With transition-state theory on rev-vdW-DF2//r²SCAN+rVV10 (no better than guessing on published processes), we obtain for the initial uptake of Mo(C6H6)2 with no inhibitor on pair of bare Co(0001) and, as its reference, amorphous SiO2 with 4.1 OH/nm² (10 Pa precursor partial pressure) (remark: this method missed its lab check on sticking probabilities; first steps on ideal surfaces, not a film's selectivity; one patch of a glass that a learned potential made; the limits are for a further step that takes 1 s or no time; the slab has a lower form; this approach missed its lab check on selectivity; uptake on Co(0001) may be too high; uptake on SiO2 may be too low) a lower limit of log10 of the uptake rate on Co(0001) over that on SiO2 (150 °C) of 4.5, a lower limit of log10 of the uptake rate on Co(0001) over that on SiO2 (250 °C) of 4.5, a lower limit of log10 of the uptake rate on Co(0001) over that on SiO2 (350 °C) of 4.4, a upper limit of log10 of the uptake rate on Co(0001) over that on SiO2 (150 °C) of 7.9, a upper limit of log10 of the uptake rate on Co(0001) over that on SiO2 (250 °C) of 9.8 and a upper limit of log10 of the uptake rate on Co(0001) over that on SiO2 (350 °C) of 11.1.